PBEsol gives the (010) GeHfO$_7$Sc$_2$ surface (Cm) (4.4 Å thick film) an ionization potential of 5.81 eV.
PET-OMat-S (machine-learned potential) gives the Zn$_\text{In}$ defect (site 2 of 2) in AlGa$_3$In$_2$N$_6$ (P3m1) (1 in every 8 substituted) a substitution energy of 0.26 eV.